Simulation summary

## CoPt7 (No. 139), +1.6% biaxial strain parallel to (001)
PBEsol results
(001) out-of-plane strain: -1.899 %

## ZnTl3AsSe4 (P1)
HSE06 results
computed electronic band gap: 0.76 eV

## BaBi2Zn (No. 139)
MACE-MPA-0 (machine-learned potential) results
remark: doubtful: it relaxed to a cell whose proportions differ from the given one's by over 8%
volume per atom: 33.1 Å3/atom

## Cu5U (No. 216)
PBEsol results
volume per atom: 13.7 Å3/atom

## IrNb3Ni3Si5 (No. 160)
PBEsol results
calculated density: 7.278 g/cc
⟨dNN⟩: 2.361 Å
lattice constant a: 3.891 Å
lattice parameter c: 41.11 Å
average Nb-site bond length (10 nearest neighbors): 2.717 Å

## AlB2-type B2Nb (No. 191)
PBEsol+DMFT results
largest screened d-shell local moment in the paramagnetic phase: 0.076 μ_B
largest instantaneous d-shell magnetic moment: 1.676 μ_B
quasi-particle mass in units of the bare band mass: 1.063

## Ruddlesden-Popper O4Sr2Ti, +1.5% biaxial strain parallel to (001)
PBEsol results
remark: doubtful
average electron effective mass: 0.61 m_e

## O6TaV2Zr (No. 146)
MACE-MPA-0 (machine-learned potential) results
remark: without LO-TO splitting
highest-frequency Γ mode without LO–TO splitting: 558 cm^-1

## ZrMnPt2 (P4/mmm)
RPA@PBEsol results
remark: doubtful: it includes the strain energy of another functional's geometry
E_f: -0.82 eV per atom

## FeNb2S6 (Cm), +0.8% uniaxial strain along [010]
rVV10 results
remark: doubtful
average electron effective mass: 0.54 m_e

## Al5Cu3IrNi (No. 8)
PET-OMat-S (machine-learned potential) results
incompressibility: 133 GPa

## Al4ScY3 (No. 229)
HSE06 results
near-Fermi-level density of states (DOS, window half-width ≈ 0.2 eV): 0.232 states/eV per atom

## C18H10O2 (No. 14)
rVV10 results
remark: without LO-TO splitting
highest-frequency Γ mode without LO–TO splitting: 3138 cm^-1

## CsKNa2Te2 (No. 11)
PBEsol results
energy relative to the ordered P4mm structure: -3.322 meV per atom

## GeLa (No. 63)
r²SCAN results
E_f: -0.95 eV per atom

## AlC4W2Zr (No. 12)
SevenNet-0 (machine-learned potential) results
incompressibility: 306 GPa

## Ge4Se3SnTe2 (No. 107), +2% biaxial strain parallel to (110)
LAK results
orientationally averaged effective hole mass (harmonic average): 0.112 m_e

## Mo8Zn (No. 139)
PET-OMat-S (machine-learned potential) results
volume per atom: 15.6 Å3/atom

## GaN2Sc (No. 166)
TPSS results
volume per atom: 10.6 Å3/atom

## C5H10N2Te2 (No. 15)
r2SCANh results
computed minimum direct band gap: 2.276 eV

## Zr6CO2 (P-31m)
mBEEF results
volume per atom: 16.1 Å3/atom

## AgLiSc2Se4 (No. 46)
r2SCANh results
computed electronic band gap: 1.51 eV

## Be4Pb3S3Te4 (No. 160), keeping the Hg3Be4S3Te4 lattice
PBEsol results
near-Fermi-level density of states (DOS, window half-width ≈ 0.4 eV): 0.183 states/eV per atom

## double perovskite La2NaO6Ta
revM06 results
computed minimum direct band gap: 7.947 eV